PBEsol predicts that the band of the rock of CH3 bonded to Si (2 modes per cell) at the reacting site after the step SiH3CH3(g) → SiH3* + CH3* (at the two atoms of one dimer (bare Si and bare Ge)) on otherwise H-passivated Si(001)-(2×1) surface (2.4 nm² supercell) (remark: not checked against measurements; the product may have lower forms; rough, from few k-points) has an infrared band strength per cell, summed over the two in-plane axes of 360 km/mol.
PBEsol gives the band of the antisymmetric N-H stretch of weakly hydrogen-bonded NH2 bonded to N (one mode per cell) at the reacting site after the step O-MoCl4* + N2H4 → O-MoCl3(NHNH2)* + HCl (earlier: MoCl5 binds at O-H and loses Cl as HCl) on (101)-oriented alpha-cristobalite SiO2 with 4.9 Q3 Si-OH surface sites per nm² (1.6 nm² supercell) (remark: not checked against measurements; the product may have lower forms) an infrared band strength per cell for out-of-plane polarisation of 1.3 km/mol.